single Rh adatom on Rh(111) at −3% biaxial strain by DFT-PBEsol → shortest distance to an Rh atom at the most stable adsorption site 2.46 angstrom, height h at the preferred adsorption site, above the top atom of the clean surface 1.97 angstrom, net Bader charge at the lowest-energy adsorption site 0.04 e, adatom local spin magnetic moment, magnitude, by Hirshfeld analysis at the energetically most favorable site 0.00 μ_B, ΔE(hcp − fcc) 0.059 eV